DFT results

gaseous AsH2Br⁺ (doublet, cation of: bromoarsine) was studied in ωB97X-D3(BJ), where its As-H distance (center to ligand) equals 1.502 Å, its As-Br distance equals 2.204 Å, its smallest Br-As-H angle equals 108 degrees, its largest Br-As-H angle equals 109 degrees and its H-As-H angle equals 110 degrees.
gaseous AsH2(iPr) was studied in PBE0-D3(BJ), where its As-H distance (centre to ligand) equals 1.522 Å, its As-C distance (centre to ligand) equals 1.986 Å, its intrinsic atomic orbital charge on the central As equals 0.18 e and its Bader charge on the central As equals 0.79 e.
gaseous AsHEt⁺ (singlet, cation of: ethylhydridoarsenic) was studied in ωB97X-D3(BJ), where its As-H distance (center to ligand) equals 1.517 Å, its As-C distance (center to ligand) equals 1.924 Å and its C-As-H angle equals 94 degrees.
gaseous AsH2(OtBu) was studied in PBE0-D3(BJ), where its As-H distance (centre to ligand) equals 1.532 Å, its As-O distance (centre to ligand) equals 1.782 Å, its intrinsic atomic orbital charge on the central As equals 0.51 e and its Bader charge on the central As equals 1.18 e.
Within PBE0-D3(BJ), gaseous AsH2Me is found to have a As-H distance (centre to ligand) of 1.521 Å, a As-C distance (centre to ligand) of 1.971 Å, an intrinsic atomic orbital charge on the central As of 0.21 e and a Bader charge on the central As of 0.83 e.
Within ωB97X-D3(BJ), gaseous AsH(OH) (name: hydrido(hydroxo)arsenic) is found to have a As-H distance (center to ligand) of 1.522 Å, a As-O distance of 1.792 Å and a H-As-O angle of 92 degrees.
Within ωB97X-D3(BJ), gaseous AsH2(SH)⁺ (doublet, cation of: (sulfanyl)arsine) is found to have a As-H distance (center to ligand) of 1.500 Å, a As-S distance of 2.140 Å, a H-As-H angle of 107 degrees, a smallest H-As-S angle of 103 degrees and a largest H-As-S angle of 108 degrees.
Within ωB97X-D3(BJ), gaseous AsH2(NCO)⁻ (doublet, anion of: (isocyanato)arsine) is found to have a As-H distance (center to ligand) of 1.518 Å, a As-N distance of 2.658 Å, a H-As-H angle of 92 degrees and a H-As-N angle of 82 degrees.
gaseous AsH2(CF3)⁻ (doublet, anion of: (trifluoromethyl)arsine) was studied in ωB97X-D3(BJ) (remark: the ion is at best metastable), where its As-H distance (center to ligand) equals 1.521 Å, its As-C distance equals 2.621 Å, its C-As-H angle equals 82 degrees and its H-As-H angle equals 93 degrees.
gaseous AsHMe (name: hydrido(methyl)arsenic) was studied in ωB97X-D3(BJ), where its As-H distance (center to ligand) equals 1.524 Å, its As-C distance equals 1.962 Å and its C-As-H angle equals 94 degrees.
gaseous AsH2(OMe) (name: methoxyarsine) was studied in ωB97X-D3(BJ), where its As-H distance (center to ligand) equals 1.531 Å, its As-O distance equals 1.782 Å, its H-As-H angle equals 91 degrees and its H-As-O angle equals 98 degrees.
gaseous AsH2(OtBu)⁻ (doublet, anion of: (tert-butoxy)arsine) was studied in ωB97X-D3(BJ) (remark: the ion is at best metastable), where its As-H distance (center to ligand) equals 1.519 Å, its As-O distance equals 2.392 Å, its H-As-H angle equals 94 degrees, its smallest H-As-O angle equals 79 degrees and its largest H-As-O angle equals 87 degrees.
Within ωB97X-D3(BJ), gaseous AsH2(OMe)⁻ (doublet, anion of: methoxyarsine) (remark: the ion is at best metastable) is found to have a As-H distance (center to ligand) of 1.527 Å, a As-O distance of 2.229 Å, a H-As-H angle of 93 degrees and a H-As-O angle of 86 degrees.
gaseous AsH2(NEt2)⁺ (doublet, cation of: (diethylamino)arsine) was studied in ωB97X-D3(BJ) (remark: the ion is at best metastable), where its As-H distance (center to ligand) equals 1.515 Å, its As-N distance equals 1.875 Å, its H-As-H angle equals 97 degrees and its H-As-N angle equals 94 degrees.